the aqueous cleavage of the Ti-N bond of TiF3-NH2 (a cluster model of the oxidised surface of a nitride of Ti) by F⁻, 3 further explicit waters, etchant at 1 mol/L, a path on which the metal first binds the new group by ωB97M-V/SMD//B3LYP-D4 (remark: this method missed its lab check; the metal has fewer neighbors than in many solids, so may react far more easily than its film; the metal may hold too few waters; ωB97M-V's barriers on metals are below measured ones) => gas-phase ΔE_el part of the activation Gibbs energy at 25 °C 7.8 kJ/mol, ZPE part of the Gibbs barrier (25 °C) 4.5 kJ/mol, thermal enthalpy part of the Gibbs energy barrier at 25 °C -1.9 kJ/mol, -TΔS term in the Gibbs free energy barrier at 25 °C 3.4 kJ/mol
In–N bond cleavage in InF₂(H₂O)-NHIn(OH)₂(H₂O) (a cluster model of InN) by HCl in aqueous solution, with 3 extra waters treated explicitly, 1 mol L⁻¹ preassembled etchant, metal first coordinates the incoming group by ωB97M-V/SMD//B3LYP-D4 (remark: this method missed its lab check; the metal has fewer neighbors than in many solids, so may react far more easily than its film; the metal may hold too few waters; ωB97M-V's barriers on metals are below measured ones; forms with a further bridge, which can be much lower, were left out) => gas-phase ΔE_el part of the activation Gibbs energy at 25 °C 73.7 kJ/mol, implicit solvation contribution to the free energy barrier at 25 °C -1.6 kJ/mol, ZPE part of the Gibbs barrier (25 °C) -1.6 kJ/mol, thermal enthalpy part of the Gibbs energy barrier at 25 °C -4.1 kJ/mol, -TΔS term in the Gibbs free energy barrier at 25 °C 9.3 kJ/mol
aqueous cleavage of the Si-C bond of Si(OH)2-CH2 in the ring Si(OH)2CH2(SiH2CH2) (a cluster model of SiC or SiCO) by HF2⁻, with 3 extra explicit water molecules and 1 M etchant, via an associative route by ωB97M-V/SMD//B3LYP-D4 (remark: this method missed its lab check) => gas-phase ΔE_el part of the activation Gibbs energy at 25 °C -78.5 kJ/mol, implicit solvation contribution to the free energy barrier at 25 °C 84.0 kJ/mol, ZPE part of the Gibbs barrier (25 °C) 13.7 kJ/mol, thermal enthalpy part of the Gibbs energy barrier at 25 °C -2.3 kJ/mol, -TΔS term in the Gibbs free energy barrier at 25 °C 59.0 kJ/mol
Si-N cleavage reaction in the SiN_x wet etch by aqueous HF (model cluster Si(NH₂)₂(OH)-NHSiH₃), with 2 extra explicit water molecules and 1 M etchant, via an associative route by ωB97M-V/SMD//B3LYP-D4 (remark: this method missed its lab check; probably overstates the barrier, as another protonated group would leave first; a deeper minimum may come first, from which it would be higher; ωB97M-V's Si-N barriers are far below those from measured etch rates) => gas-phase ΔE_el part of the activation Gibbs energy at 25 °C 69.4 kJ/mol, implicit solvation contribution to the free energy barrier at 25 °C -18.7 kJ/mol, ZPE part of the Gibbs barrier (25 °C) -7.1 kJ/mol, thermal enthalpy part of the Gibbs energy barrier at 25 °C -5.2 kJ/mol, -TΔS term in the Gibbs free energy barrier at 25 °C 11.3 kJ/mol
the aqueous cleavage of the Ge-O bond of Ge(SiH3)3-OH (a cluster model of SiGe) by HF2⁻, 3 further explicit waters, etchant at 1 mol/L, associative path by ωB97M-V/SMD//B3LYP-D4 (remark: this method missed its lab check) => gas-phase ΔE_el part of the activation Gibbs energy at 25 °C -20.9 kJ/mol, implicit solvation contribution to the free energy barrier at 25 °C 24.2 kJ/mol, ZPE part of the Gibbs barrier (25 °C) -7.0 kJ/mol, thermal enthalpy part of the Gibbs energy barrier at 25 °C 3.0 kJ/mol, -TΔS term in the Gibbs free energy barrier at 25 °C 46.9 kJ/mol
aqueous cleavage of the Ge-S bond of Ge(OH)3-SGeH3 (a cluster model of sulfur-passivated germanium) by HF, with 3 extra explicit water molecules and 1 M etchant, via an associative route by ωB97M-V/SMD//B3LYP-D4 (remark: this method missed its lab check) => gas-phase ΔE_el part of the activation Gibbs energy at 25 °C -18.3 kJ/mol, implicit solvation contribution to the free energy barrier at 25 °C 31.8 kJ/mol, ZPE part of the Gibbs barrier (25 °C) 2.2 kJ/mol, thermal enthalpy part of the Gibbs energy barrier at 25 °C -1.5 kJ/mol, -TΔS term in the Gibbs free energy barrier at 25 °C 56.0 kJ/mol
In-N hydrolysis step in acidic wet etching of InN (modeled by the InCl₂(H₂O)-NHIn(OH)₂(H₂O) cluster) with aqueous H₃O⁺, hydrolysis in 1 M etchant with 3 extra explicit solvent waters by ωB97M-V/SMD//B3LYP-D4 (remark: this method missed its lab check; the metal has fewer neighbors than in many solids, so may react far more easily than its film; the metal may hold too few waters; ωB97M-V's barriers on metals are below measured ones; forms with a further bridge, which can be much lower, were left out) => gas-phase ΔE_el part of the activation Gibbs energy at 25 °C 140.4 kJ/mol, implicit solvation contribution to the free energy barrier at 25 °C -72.2 kJ/mol, ZPE part of the Gibbs barrier (25 °C) -1.7 kJ/mol, thermal enthalpy part of the Gibbs energy barrier at 25 °C -3.1 kJ/mol, -TΔS term in the Gibbs free energy barrier at 25 °C 6.2 kJ/mol
Si(OH)₃-Si(OH)₃ silicon cluster model with its Si-Si bond oxidized by H₂O₂ in aqueous solution, 1 M etchant, +3 explicit H2O, multi-step oxidation by ωB97M-V/SMD//B3LYP-D4 (remark: this method missed its lab check) => gas-phase ΔE_el part of the activation Gibbs energy at 25 °C -47.0 kJ/mol, implicit solvation contribution to the free energy barrier at 25 °C 68.8 kJ/mol, ZPE part of the Gibbs barrier (25 °C) 6.2 kJ/mol, thermal enthalpy part of the Gibbs energy barrier at 25 °C -5.4 kJ/mol, -TΔS term in the Gibbs free energy barrier at 25 °C 65.4 kJ/mol
the aqueous oxidation of the Si-H bond of Si(GeH3)3-H (a cluster model of SiGe) by ClO⁻, 3 further explicit waters, etchant at 1 mol/L, multistep oxidation by ωB97M-V/SMD//B3LYP-D4 (remark: this method missed its lab check; only the oxidant's O transfer was searched, and its Cl transfer may be much faster) => gas-phase ΔE_el part of the activation Gibbs energy at 25 °C -31.8 kJ/mol, implicit solvation contribution to the free energy barrier at 25 °C 73.1 kJ/mol, ZPE part of the Gibbs barrier (25 °C) 2.1 kJ/mol, thermal enthalpy part of the Gibbs energy barrier at 25 °C 0.4 kJ/mol, -TΔS term in the Gibbs free energy barrier at 25 °C 56.4 kJ/mol
Si–O bond cleavage in Si(OH)₃-OSi(OH)₃ (a cluster model of SiO₂) by HF in aqueous solution, 1 additional explicit water molecule(s), etchant 1 mol/L, associative pathway by ωB97M-V/SMD//B3LYP-D4 (remark: this method missed its lab check) => gas-phase ΔE_el part of the activation Gibbs energy at 25 °C -18.7 kJ/mol, implicit solvation contribution to the free energy barrier at 25 °C 26.3 kJ/mol, ZPE part of the Gibbs barrier (25 °C) 8.9 kJ/mol, thermal enthalpy part of the Gibbs energy barrier at 25 °C -4.4 kJ/mol, -TΔS term in the Gibbs free energy barrier at 25 °C 53.9 kJ/mol
Nb-O bond breaking by HF₂⁻(aq) in Nb₂O₅ modeled as a NbO(OH)₂-ONbO(OH)₂ cluster, with 3 extra explicit water molecules and 1 M etchant, route where the new group first attaches to the metal by ωB97M-V/SMD//B3LYP-D4 (remark: this method missed its lab check; rough, as its top isn't a saddle; the metal has fewer neighbors than in many solids, so may react far more easily than its film; the metal may hold too few waters; ωB97M-V's barriers on metals are below measured ones; forms with a further bridge, which can be much lower, were left out) => gas-phase ΔE_el part of the activation Gibbs energy at 25 °C 172.5 kJ/mol, implicit solvation contribution to the free energy barrier at 25 °C -114.7 kJ/mol, ZPE part of the Gibbs barrier (25 °C) -5.5 kJ/mol, thermal enthalpy part of the Gibbs energy barrier at 25 °C 0.1 kJ/mol, -TΔS term in the Gibbs free energy barrier at 25 °C -1.7 kJ/mol
aqueous hydrolysis of the Si-O bond of Si(OH)₃-OPO(OH)₂ (a cluster model of phosphosilicate glass) assisted by NH₃, with 3 extra explicit water molecules and 1 M etchant, via an associative route by ωB97M-V/SMD//B3LYP-D4 (remark: this method missed its lab check) => gas-phase ΔE_el part of the activation Gibbs energy at 25 °C 8.8 kJ/mol, implicit solvation contribution to the free energy barrier at 25 °C 42.9 kJ/mol, ZPE part of the Gibbs barrier (25 °C) -6.5 kJ/mol, thermal enthalpy part of the Gibbs energy barrier at 25 °C -4.0 kJ/mol, -TΔS term in the Gibbs free energy barrier at 25 °C 9.2 kJ/mol
the aqueous cleavage of the Ge-Si bond of Ge(OH)F2-SiH3 (a cluster model of SiGe) by F⁻, 3 further explicit waters, etchant at 1 mol/L, associative path by ωB97M-V/SMD//B3LYP-D4 (remark: this method missed its lab check; ωB97M-V's barriers for Ge and SiGe are far above those from measured etch rates) => gas-phase ΔE_el part of the activation Gibbs energy at 25 °C 183.5 kJ/mol, implicit solvation contribution to the free energy barrier at 25 °C -21.3 kJ/mol, ZPE part of the Gibbs barrier (25 °C) -11.9 kJ/mol, thermal enthalpy part of the Gibbs energy barrier at 25 °C -3.7 kJ/mol, -TΔS term in the Gibbs free energy barrier at 25 °C 8.1 kJ/mol
aqueous cleavage of the Si-Si bond of SiF-Si across the dimer of a nine-atom cage cut from Si(100) and capped with H (a cluster model of silicon) by water, associative mechanism, in pure water, 3 extra water molecules treated explicitly by ωB97M-V/SMD//B3LYP-D4 (remark: this method missed its lab check) => gas-phase ΔE_el part of the activation Gibbs energy at 25 °C 56.1 kJ/mol, implicit solvation contribution to the free energy barrier at 25 °C -30.3 kJ/mol, ZPE part of the Gibbs barrier (25 °C) 2.5 kJ/mol, thermal enthalpy part of the Gibbs energy barrier at 25 °C -1.6 kJ/mol, -TΔS term in the Gibbs free energy barrier at 25 °C 50.0 kJ/mol
Ge-Si hydrolysis step in acidic wet etching of SiGe (modeled by the Ge(OH)₃-SiH₃ cluster) with aqueous H₃O⁺, 1 M etchant, +3 explicit H2O, dissociative route by ωB97M-V/SMD//B3LYP-D4 (remark: this method missed its lab check; probably too high, as the hydronium must stay beside the bond; ωB97M-V's barriers for Ge and SiGe are far above those from measured etch rates) => gas-phase ΔE_el part of the activation Gibbs energy at 25 °C 102.8 kJ/mol, implicit solvation contribution to the free energy barrier at 25 °C 67.7 kJ/mol, ZPE part of the Gibbs barrier (25 °C) 2.3 kJ/mol, thermal enthalpy part of the Gibbs energy barrier at 25 °C -4.9 kJ/mol, -TΔS term in the Gibbs free energy barrier at 25 °C 64.0 kJ/mol
aqueous cleavage of the Si-As bond of SiH2(OH)-AsH2 (a cluster model of arsenic-doped silicon) by F⁻ with NH4⁺, 1 M pre-complexed etchant, +3 explicit H2O, associative route by ωB97M-V/SMD//B3LYP-D4 (remark: this method missed its lab check) => gas-phase ΔE_el part of the activation Gibbs energy at 25 °C -24.8 kJ/mol, implicit solvation contribution to the free energy barrier at 25 °C 3.8 kJ/mol, ZPE part of the Gibbs barrier (25 °C) 8.4 kJ/mol, thermal enthalpy part of the Gibbs energy barrier at 25 °C 0.8 kJ/mol, -TΔS term in the Gibbs free energy barrier at 25 °C 49.5 kJ/mol